4H-SiC, vanadium on the silicon site next to magnesium on the silicon site, 4H polytype, charge +1, spin 1, on the hexagonal site of Si and the quasi-cubic site of Si, about Cs symmetry, nucleus: V with 4 C at 1.82 to 1.97 Å, part of the defect, 3.82 Å from the atom with the most spin | HSE06 | ∫(ρ↑ − ρ↓) dV over the atom's Voronoi cell: -0.016 electrons | d-projected spin magnetization within the atom's PAW sphere: -0.015 electrons
diamond cubic Si in Fd-3m, Au on Si's site next to interstitial vanadium (V, which isn't a vacancy), charge 0, spin 1, about C3v symmetry, nucleus: Si with 3 Si at 2.34 to 2.41 Å, 1 Au at 2.44 Å and 1 V at 2.74 Å, 2.74 Å from the atom with the most spin, mean of 3 alike | HSE06 | ∫(ρ↑ − ρ↓) dV over the atom's Voronoi cell: -0.044 electrons | l = 0 projected spin population in the atom's PAW sphere: -0.007 electrons | p-orbital spin population in the atom's PAW sphere: -0.018 electrons | d-projected spin magnetization within the atom's PAW sphere: -0.002 electrons